Formula, Symmetry, Method, Result
Pu₂Pd₂In, P4/mbm, r²SCAN, 5s orbital population per In atom (occupied states) 1.0; mean energy of the filled indium 5s states measured from the Fermi level -5.60 eV; 5p orbital population per In atom (occupied states) 1.8; mean energy of the filled indium 5p states measured from the Fermi level -2.22 eV
HfTi₆Sn, Amm2, r²SCAN, 5d orbital population per Hf atom (occupied states) 3.2; mean energy of the filled hafnium 5d states measured from the Fermi level -1.48 eV; 3d orbital population per Ti atom (occupied states) 2.9; mean energy of the filled titanium 3d states measured from the Fermi level -1.24 eV; 5s orbital population per Sn atom (occupied states) 1.4; mean energy of the filled tin 5s states measured from the Fermi level -8.21 eV
SrAgAs, P6₃/mmc, r²SCAN, "4d orbital population per Ag atom (occupied states) 9.9; silver 4d band centre (filled states only, valence band top at zero) -5.45 eV; 4s orbital population per As atom (occupied states) 1.8; arsenic 4s band centre (filled states only, valence band top at zero) -11.21 eV; 4p orbital population per As atom (occupied states) 4.7; arsenic 4p band centre (filled states only, valence band top at zero) -2.76 eV"
PbOsO₃, Fd3̄m, r²SCAN, 2p orbital population per O atom (occupied states) 4.9; mean energy of the filled oxygen 2p states measured from the Fermi level -5.39 eV
FrAl(NH₂)₄, P4/n, r2SCAN+rVV10, "3p orbital population per Al atom (occupied states) 1.0; aluminum 3p band centre (filled states only, valence band top at zero) -3.50 eV; 2p orbital population per N atom (occupied states) 4.5; nitrogen 2p band centre (filled states only, valence band top at zero) -3.24 eV; 1s orbital population per H atom (occupied states) 0.4; hydrogen 1s band centre (filled states only, valence band top at zero) -5.96 eV"
Zr5Al2Sn, I4/mcm, r²SCAN, 5p orbital population per Sn atom (occupied states) 3.1; mean energy of the filled tin 5p states measured from the Fermi level -2.54 eV
Th₅Os₂Au₂, Cmce, r²SCAN, 6d orbital population per Th atom (occupied states) 2.8; mean energy of the filled thorium 6d states measured from the Fermi level -2.42 eV; 5f orbital population per Th atom (occupied states) 0.5; mean energy of the filled thorium 5f states measured from the Fermi level -1.85 eV; 5d orbital population per Os atom (occupied states) 6.9; mean energy of the filled osmium 5d states measured from the Fermi level -2.50 eV
AgAsF₆ (silver(I) hexafluoroarsenate), P3̄1c, r²SCAN, "4d orbital population per Ag atom (occupied states) 10; silver 4d band centre (filled states only, valence band top at zero) -0.40 eV; 4s orbital population per As atom (occupied states) 0.6; arsenic 4s band centre (filled states only, valence band top at zero) -10.90 eV; 4p orbital population per As atom (occupied states) 0.9; arsenic 4p band centre (filled states only, valence band top at zero) -7.14 eV"
Mg₅Ag₄, P6₃/mcm, r²SCAN, 4d orbital population per Ag atom (occupied states) 9.9; mean energy of the filled silver 4d states measured from the Fermi level -5.38 eV
CaPt₃Al₅, Pnma, r²SCAN, 5d orbital population per Pt atom (occupied states) 9.1; mean energy of the filled platinum 5d states measured from the Fermi level -4.24 eV; 3p orbital population per Al atom (occupied states) 2.2; mean energy of the filled aluminum 3p states measured from the Fermi level -3.96 eV
Mo₃N₂, R3̄m, r²SCAN, 4d orbital population per Mo atom (occupied states) 4.7; mean energy of the filled molybdenum 4d states measured from the Fermi level -3.30 eV; 2p orbital population per N atom (occupied states) 4.0; mean energy of the filled nitrogen 2p states measured from the Fermi level -5.98 eV
NdS₂ (neodymium disulfide), P4/nmm, r²SCAN, 5d orbital population per Nd atom (occupied states) 1.8; 3p orbital population per S atom (occupied states) 4.5; mean energy of the filled sulfur 3p states measured from the Fermi level -3.03 eV
C₆H₂₀Cl₄N₄, C2/m, r2SCAN+rVV10, "2p orbital population per C atom (occupied states) 2.8; carbon 2p band centre (filled states only, valence band top at zero) -5.00 eV; 1s orbital population per H atom (occupied states) 0.5; hydrogen 1s band centre (filled states only, valence band top at zero) -6.17 eV; 2p orbital population per N atom (occupied states) 3.9; nitrogen 2p band centre (filled states only, valence band top at zero) -7.35 eV"
CeSeBr, P2₁/c, r2SCAN+rVV10, "5d orbital population per Ce atom (occupied states) 1.7; 4f orbital population per Ce atom (occupied states) 1.2; cerium 4f band centre (filled states only, valence band top at zero) -0.27 eV; 4p orbital population per Se atom (occupied states) 4.6; selenium 4p band centre (filled states only, valence band top at zero) -2.46 eV; 4p orbital population per Br atom (occupied states) 5.3"
Ba₃Sr₇Ca₂, P2/m, r²SCAN, 5p orbital population per Ba atom (occupied states) 6.0; mean energy of the filled barium 5p states measured from the Fermi level -14.60 eV
CsKAu₄P₂, I4̄m2, r2SCAN+rVV10, "5p orbital population per Cs atom (occupied states) 6.0; cesium 5p band centre (filled states only, valence band top at zero) -9.32 eV; 3p orbital population per K atom (occupied states) 6.0; potassium 3p band centre (filled states only, valence band top at zero) -15.16 eV; 5d orbital population per Au atom (occupied states) 9.6; gold 5d band centre (filled states only, valence band top at zero) -4.19 eV"
C₁₆H₁₈ClN₃O₂, P1̄, r2SCAN+rVV10, "2p orbital population per C atom (occupied states) 2.7; carbon 2p band centre (filled states only, valence band top at zero) -5.15 eV; 1s orbital population per H atom (occupied states) 0.6; hydrogen 1s band centre (filled states only, valence band top at zero) -6.35 eV; 2p orbital population per O atom (occupied states) 5.0; oxygen 2p band centre (filled states only, valence band top at zero) -4.42 eV"
Sr₃MgIrO₆, R3̄c, r²SCAN, "5d orbital population per Ir atom (occupied states) 6.7; iridium 5d band centre (filled states only, valence band top at zero) -3.71 eV; 2p orbital population per O atom (occupied states) 5.2; oxygen 2p band centre (filled states only, valence band top at zero) -3.61 eV"
PdTiTe₂, P2₁/c, r2SCAN+rVV10, 5p orbital population per Te atom (occupied states) 4.3; mean energy of the filled tellurium 5p states measured from the Fermi level -3.03 eV
Y₃Cu₄Ge₄, Immm, r²SCAN, 4p orbital population per Ge atom (occupied states) 3.3; mean energy of the filled germanium 4p states measured from the Fermi level -2.96 eV
Au₃In, I4/mmm, r²SCAN, 5d orbital population per Au atom (occupied states) 9.7; mean energy of the filled gold 5d states measured from the Fermi level -4.69 eV; 5s orbital population per In atom (occupied states) 1.3; mean energy of the filled indium 5s states measured from the Fermi level -6.15 eV; 5p orbital population per In atom (occupied states) 2.4; mean energy of the filled indium 5p states measured from the Fermi level -4.26 eV
P (elemental phosphorus), Amm2, r2SCAN+rVV10, "3p orbital population per P atom (occupied states) 3.3; phosphorus 3p band centre (filled states only, valence band top at zero) -4.36 eV"
CH₃OSCl, P2₁/c, r2SCAN+rVV10, "2p orbital population per C atom (occupied states) 3.4; carbon 2p band centre (filled states only, valence band top at zero) -4.88 eV; 1s orbital population per H atom (occupied states) 0.6; hydrogen 1s band centre (filled states only, valence band top at zero) -5.35 eV; 2p orbital population per O atom (occupied states) 4.7; oxygen 2p band centre (filled states only, valence band top at zero) -3.40 eV"
Zn₂CoAsO₆, C2/c, r2SCAN+U, "4p orbital population per As atom (occupied states) 1.1; arsenic 4p band centre (filled states only, valence band top at zero) -5.82 eV; 2p orbital population per O atom (occupied states) 5.1; oxygen 2p band centre (filled states only, valence band top at zero) -3.24 eV"
Ca2PbSi3O9, P-1, r²SCAN, "6s orbital population per Pb atom (occupied states) 1.9; lead 6s band centre (filled states only, valence band top at zero) -4.64 eV; 6p orbital population per Pb atom (occupied states) 0.9; lead 6p band centre (filled states only, valence band top at zero) -2.44 eV; 3p orbital population per Si atom (occupied states) 0.9; silicon 3p band centre (filled states only, valence band top at zero) -4.18 eV"
Ag₆AuSn, Pmm2, r²SCAN, 4d orbital population per Ag atom (occupied states) 9.9; mean energy of the filled silver 4d states measured from the Fermi level -4.95 eV; 5d orbital population per Au atom (occupied states) 9.8; mean energy of the filled gold 5d states measured from the Fermi level -4.29 eV; 5s orbital population per Sn atom (occupied states) 1.6; mean energy of the filled tin 5s states measured from the Fermi level -7.62 eV
KInSn₂Br₆, C2/c, r2SCAN+rVV10, "3p orbital population per K atom (occupied states) 6.0; potassium 3p band centre (filled states only, valence band top at zero) -13.13 eV; 5s orbital population per In atom (occupied states) 1.9; indium 5s band centre (filled states only, valence band top at zero) -2.45 eV; 5p orbital population per In atom (occupied states) 0.8; 5s orbital population per Sn atom (occupied states) 1.9"
LaPtAu, Pmma, r²SCAN, 5d orbital population per Au atom (occupied states) 9.6; mean energy of the filled gold 5d states measured from the Fermi level -4.55 eV
YbNi₃Ga₂, P6/mmm, r²SCAN, 4s orbital population per Ga atom (occupied states) 1.1; mean energy of the filled gallium 4s states measured from the Fermi level -7.22 eV; 4p orbital population per Ga atom (occupied states) 2.4; mean energy of the filled gallium 4p states measured from the Fermi level -3.63 eV
Tl₂SnTeSe, P2₁/m, r2SCAN+rVV10, 6s orbital population per Tl atom (occupied states) 1.8; mean energy of the filled thallium 6s states measured from the Fermi level -5.92 eV; 6p orbital population per Tl atom (occupied states) 1.2; 5s orbital population per Sn atom (occupied states) 1.6; mean energy of the filled tin 5s states measured from the Fermi level -7.30 eV; 5p orbital population per Sn atom (occupied states) 2.1
C9H14N4NiS4, P-1, r2SCAN+rVV10, "1s orbital population per H atom (occupied states) 0.6; hydrogen 1s band centre (filled states only, valence band top at zero) -5.86 eV; 3p orbital population per S atom (occupied states) 4.0; sulfur 3p band centre (filled states only, valence band top at zero) -3.29 eV"
BiCr(SeO₃)₃, P2₁2₁2₁, r2SCAN+U, "6s orbital population per Bi atom (occupied states) 1.8; bismuth 6s band centre (filled states only, valence band top at zero) -8.72 eV; 6p orbital population per Bi atom (occupied states) 1.3; bismuth 6p band centre (filled states only, valence band top at zero) -4.36 eV; 3d orbital population per Cr atom (occupied states) 4.0; chromium 3d band centre (filled states only, valence band top at zero) -2.12 eV"